Simulation summary

When BaAu2O2 [I41/amd] is calculated with GGA-PBEsol, the total (electronic + ionic) dielectric constant is 21.4.

We ran r2SCAN meta-GGA on Ag2InBS4 [I-4] ((001) in-plane biaxial strain of +1%) and found that its total (electronic + ionic) dielectric constant is 10.1.

When Lu2BiSbO8 [C2] is calculated with r2SCAN meta-GGA, the total (electronic + ionic) dielectric constant is 17.0.

We ran GGA-PBEsol on SrGe4O9 [C2] and found that its total (electronic + ionic) dielectric constant is 12.0.

When LaPtSbO6 [P312] ((0001) in-plane biaxial strain of +0.8%) is calculated with GGA-PBEsol, the total (electronic + ionic) dielectric constant is 14.0.

When Be4Si3CN8 [C2] (-2.4% uniaxial strain along [001]) is calculated with GGA-PBEsol, the total (electronic + ionic) dielectric constant is 8.7.

When NaBO2 [I-42d] is calculated with GGA-PBEsol, the total (electronic + ionic) dielectric constant is 8.2.

When B8 MgTe (under biaxial strain of +3% in the (11-20) plane, other dimensions fixed) is calculated with AM05, the total (electronic + ionic) dielectric constant is 24.3. Measurements on unstrained MgTe (β, wurtzite, P63mc) find a static permittivity of 6.1.

We ran r2SCAN meta-GGA on LiTa3O8 [Cm] and found that its total (electronic + ionic) dielectric constant is 19.9.

When Al3GaP2As2 [Amm2] (+1.6% uniaxial deformation along [100]) is calculated with r2SCAN+D3(BJ), the total (electronic + ionic) dielectric constant is 10.4.

We ran r2SCAN+D4 on Al3PO7 [R3m] and found that its total (electronic + ionic) dielectric constant is 7.0.

We ran r2SCAN meta-GGA on Li2Al2SeS3 [C2] and found that its total (electronic + ionic) dielectric constant is 6.6.

When Sc2MgO4 [R3m] is calculated with r2SCAN+D3(BJ)-ATM, the total (electronic + ionic) dielectric constant is 18.1.

When Ga2AlBN4 [P-42m] is calculated with SOGGA, the total (electronic + ionic) dielectric constant is 10.3.

When NaH3N3C3O3Cl [R3m] ((0001) in-plane biaxial strain of -2.25%) is calculated with GGA-PBEsol, the total (electronic + ionic) dielectric constant is 4.2.

We ran r2SCAN meta-GGA on LiIrSe2 [R-3m] ((11-20) in-plane biaxial strain of -3%) (remark: doubtful) and found that its total (electronic + ionic) dielectric constant is 30.4.